tetragonal Hf$_2$TiN$_3$ (I4/mmm, No. 139) by DFT (PBE) → density of states within about 0.2 eV of the Fermi level 0.340 states/eV per atom
Zr2NbN3 (P-3m1), (10-10) surface, 5.6 Å film by DFT (PBEsol) → density of states within about 0.2 eV of the Fermi level 0.636 states/eV per atom
TiIrO$_4$, thin (100)-oriented layer, film thickness ca. 10 Å, Miller indices {110} referred to the underlying tetragonal lattice by DFT (LDA) → density of states within about 0.2 eV of the Fermi level 0.609 states/eV per atom
Al3Ag (Pm-3m) by WC → density of states within about 0.2 eV of the Fermi level 0.350 states/eV per atom, mean Fermi velocity 12.90 10⁵ m/s
rhombohedral Bi (R-3m) by optB88-vdW (remark: doubtful) → density of states within about 0.2 eV of the Fermi level 0.074 states/eV per atom
orthorhombic TiTa (Cmmm, No. 65), (010) surface plane, t$_{film}$ = 11.5 Å by DFT (PBEsol) → density of states within about 0.2 eV of the Fermi level 1.800 states/eV per atom
TiNbO4, (010) film, about 10 Å thick ({110} on the underlying tetragonal axes), with Se for the outermost O by PW91 → density of states within about 0.2 eV of the Fermi level 0.620 states/eV per atom
η-AuSn$_4$ (Ccce, No. 68) by DFT (PBEsol) → density of states within about 0.2 eV of the Fermi level 0.443 states/eV per atom
trigonal iron thiogallate by rev-vdW-DF2 → density of states within about 0.2 eV of the Fermi level 0.612 states/eV per atom, spin polarisation near the Fermi level -47.75 %, largest spin moment on one atom 3.237 μB
cubic Ta$_2$NbIr (Fm$\bar{3}$m, No. 225), (110) surface plane, t$_{film}$ = 6.8 Å by DFT (LDA) → density of states within about 0.2 eV of the Fermi level 0.985 states/eV per atom
orthorhombic FePtNi (Imm2, No. 44), (100) surface plane, t$_{film}$ = 5.4 Å by DFT (PBE) → density of states within about 0.2 eV of the Fermi level 1.169 states/eV per atom, spin polarisation near the Fermi level -70.42 %, largest spin moment on one atom 3.156 μB
In (I4/mmm), (100) surface, 6.7 Å film by DFT (LDA) (remark: doubtful) → density of states within about 0.2 eV of the Fermi level 0.621 states/eV per atom
RuB2 (Pmmn), (100) surface, 10.0 Å film by DFT (r2SCAN) → density of states within about 0.2 eV of the Fermi level 0.266 states/eV per atom
orthorhombic La$_3$Sc (Imm2, No. 44), (100) surface plane, t$_{film}$ = 5.4 Å by optB88-vdW → density of states within about 0.2 eV of the Fermi level 1.750 states/eV per atom
LiMg2 (R32), (10-10) surface, 7.9 Å film by DFT (PBE) (remark: doubtful) → density of states within about 0.2 eV of the Fermi level 0.552 states/eV per atom
monoclinic RhPd$_2$ (C2/m, No. 12), (100) surface plane, t$_{film}$ = 20.2 Å by DFT (PBE) → density of states within about 0.2 eV of the Fermi level 2.224 states/eV per atom
tetragonal TaWMo (I4mm, No. 107), (100) surface plane, t$_{film}$ = 6.4 Å by DFT (PBEsol) → density of states within about 0.2 eV of the Fermi level 0.814 states/eV per atom
orthorhombic TiTaSi$_4$ (Amm2, No. 38) by DFT (PBEsol) → density of states within about 0.2 eV of the Fermi level 0.433 states/eV per atom
orthorhombic MoMn (Cmmm, No. 65) by DFT (PBE) → density of states within about 0.2 eV of the Fermi level 0.939 states/eV per atom, mean Fermi velocity 4.376 10⁵ m/s, spin polarisation near the Fermi level 36.44 %, largest spin moment on one atom 1.802 μB
tetragonal CoNi$_4$Al$_5$ (P4/m, No. 83) by DFT (PBE) → density of states within about 0.2 eV of the Fermi level 0.499 states/eV per atom, spin polarisation near the Fermi level 2.43 %, largest spin moment on one atom 0.300 μB
hexagonal Ni$_2$SbAs (P$\bar{6}$m2, No. 187) by DFT (r2SCAN) → density of states within about 0.2 eV of the Fermi level 0.442 states/eV per atom, mean Fermi velocity 6.329 10⁵ m/s
Ni2TlS2 (I4/mmm) by DFT (r2SCAN) → density of states within about 0.2 eV of the Fermi level 0.859 states/eV per atom
orthorhombic Co$_2$Ni$_3$ (Immm, No. 71), (001) surface plane, t$_{film}$ = 18.4 Å by DFT (LDA) → density of states within about 0.2 eV of the Fermi level 1.281 states/eV per atom, spin polarisation near the Fermi level -72.71 %, largest spin moment on one atom 1.823 μB
B2 YAu, (110) surface plane, t$_{film}$ = 12.7 Å by revPBE → density of states within about 0.2 eV of the Fermi level 0.725 states/eV per atom